| Crystal | Symmetry | Case | Method | Remark | Substitution energy E_sub [eV] |
|---|---|---|---|---|---|
| AlHg2AgTe4 | I-42m, no. 121 | substitutional Zn on the Hg site, 1 in 8 | PET-OMat-S (machine-learned potential) | - | -0.6 |
| Pb7S2Se3Te2 | P-1 | Cl substituting for Se (site 1 of 2), 1 in 6 | DFT (PBEsol) | - | -0.3 |
| Nb5Si3 | Fmmm, no. 69 | substitutional Sb on the Si site (site 3 of 3), 1 in 12 | r2SCAN meta-GGA | - | 2.7 |
| WTaSSe3 | Cm, no. 8 | substitutional P on the Se site (site 1 of 6), 1 in 12 | rVV10 | - | 1.3 |
| Cd3Mg3S5Se | Pm, no. 6 | substitutional Bi on the Mg site (site 3 of 3), 1 in 6 | r2SCAN+rVV10 | - | 4.3 |
| Ga2MnO4 | I-4, no. 82 | substitutional Al on the Ga site (site 2 of 2), 1 in 10 | HSE06 hybrid DFT | doubtful: it includes the strain energy of another functional's geometry | -3.0 |
| AlY4S3 | Cmmm, no. 65 | substitutional Ga on the Al site, 1 in 4 | DFT-LDA | doubtful: it includes the strain energy of another functional's geometry | -1.0 |
| OsNbLi2O6 | R-3, no. 148 | substitutional Ta on the Os site, 1 in 4 | DFT (PBEsol) | not the ground state; doubtful | -6.9 |